Simulation summary

## Mg3Au4Sn (Im-3m), Sb substituting for Sn, site fraction 1/4
vdW-DF results
DOS within ~0.4 eV of EF: 0.279 states/eV per atom

## Zr2TiGa2 (C2/m), Hf substituting for Ti, site fraction 1/7
HSE12 results
DOS within ~0.4 eV of EF: 0.529 states/eV per atom

## TaNb3AsP3 (Cm)
GGA-PBEsol results
remark: doubtful: it relaxed to a cell whose proportions differ from the given one's by over 8%
DOS within ~0.4 eV of EF: 0.239 states/eV per atom

## Sr2CoO2Cl2 (I4/mmm), Al substituting for Co, 1 in 5
GGA-PBEsol results
DOS within ~0.4 eV of EF: 0.297 states/eV per atom
degree of spin polarisation around EF: -76.19 %
net spin magnetization integrated over the cell: 9.122 μ_B
maximum atom-resolved spin moment: 1.961 μ_B

## Nb2MoSe6 (P-1), neutral Nb interstitial, 36-site supercell
SCAN+rVV10 results
DOS within ~0.4 eV of EF: 0.329 states/eV per atom

## V3Co (Pm-3n), Ge substituting for Co, 1 in 8
r²SCAN results
DOS within ~0.4 eV of EF: 0.971 states/eV per atom

## WVS2Se2 (P1), As substituting for S (site 4 of 4), site fraction 1/8
rVV10 results
DOS within ~0.4 eV of EF: 0.640 states/eV per atom

## NiAs-type aluminium arsenide
optB86b-vdW results
remark: doubtful
DOS within ~0.4 eV of EF: 0.217 states/eV per atom

## IrCo3Ag3Cu (P-4m2), neutral Ag antisite on the Ir site, 32-site supercell
SOGGA results
DOS within ~0.4 eV of EF: 1.034 states/eV per atom
degree of spin polarisation around EF: -65.16 %
net spin magnetization integrated over the cell: 22.77 μ_B
maximum atom-resolved spin moment: 1.775 μ_B

## La2Ni2Zn (Immm), neutral Zn-site vacancy, 30-site supercell
r²SCAN+rVV10+SOC results
DOS within ~0.4 eV of EF: 0.776 states/eV per atom

## Ru2CoNi2Al5 (P4/mmm)
r²SCAN results
DOS within ~0.4 eV of EF: 0.427 states/eV per atom
degree of spin polarisation around EF: 6.71 %
maximum atom-resolved spin moment: 0.719 μ_B

## ZrPd2Si2 (I4/mmm), neutral Zr-site vacancy, 25-site supercell
SCAN results
DOS within ~0.4 eV of EF: 0.534 states/eV per atom

## Zr3CoSi3 (C2/m), neutral Zr-site vacancy (8-fold site), 42-site supercell
r²SCAN+SOC results
DOS within ~0.4 eV of EF: 0.533 states/eV per atom

## ScFe2CP (Cmcm)
vdW-DF2 results
DOS within ~0.4 eV of EF: 0.605 states/eV per atom

## CaRhZn (C2/m), Cd substituting for Zn, site fraction 1/12
HSE results
DOS within ~0.4 eV of EF: 0.373 states/eV per atom

## LaTiAlGe2 (I-4m2), neutral Ti-site vacancy, 25-site supercell
GGA-PBEsol results
DOS within ~0.4 eV of EF: 0.656 states/eV per atom

## YIrAsO (P4/nmm), Pt substituting for Ir, site fraction 1/8
r²SCAN results
DOS within ~0.4 eV of EF: 0.325 states/eV per atom

## Zr2NiGe2 (C2/m), Co substituting for Ni, 1 in 6
r²SCAN results
DOS within ~0.4 eV of EF: 0.487 states/eV per atom

## Pt6Ag5 (C2/m)
vdW-DF-C09 results
DOS within ~0.4 eV of EF: 0.667 states/eV per atom

## Ba2Nb5O9 (P4/mmm), Ta substituting for Nb (5-fold site), site fraction 1/10
GGA-PBEsol results
DOS within ~0.4 eV of EF: 0.206 states/eV per atom

## In3Al2N3As2 (Cm)
OFR2 results
DOS within ~0.4 eV of EF: 0.056 states/eV per atom

## Ti2Si3Nb2C7 (Cm)
HSE results
DOS within ~0.4 eV of EF: 0.199 states/eV per atom

## Zr3Fe2Si3 (Cmcm), Sn substituting for Si (next to 2 Fe and 7 Zr), site fraction 1/18
DFT-LDA results
DOS within ~0.4 eV of EF: 0.835 states/eV per atom

## HfZr3NbN5 (I4mm), neutral Hf antisite on the Zr site (site 3 of 3), 50-site supercell
vdW-DF2 results
remark: doubtful: the cells may differ in a second way, such as a distortion that only some of them made, so their differences needn't come from the stated change
DOS within ~0.4 eV of EF: 0.310 states/eV per atom